Crystal	Space group	System	Theory	Remark	ω_max(Γ) [1/cm]
RbMgAuS2	#67	-	MACE-MPA-0 (machine-learned potential)	without LO-TO splitting	331
SrLaYAg	#99	-	DFT (PBEsol)	without LO-TO splitting	131
Ti3PtS4Se2Te2	#1	-	rVV10	without LO-TO splitting	357
Ba2AuP	#225	+1.5% biaxial strain in the (111) plane, other dimensions held	DFT (PBEsol)	without LO-TO splitting	143
Cd3ZnSeTe3	#160	-	HISS	without LO-TO splitting	218
Heusler MnCo2Sn	-	-	PET-OMat-S (machine-learned potential)	without LO-TO splitting	241
rhombohedral BiAlO3	#161	-	r2SCAN+D3(BJ)-ATM	without LO-TO splitting	750
Li2SiSe3	Imm2	-	SG4	without LO-TO splitting	478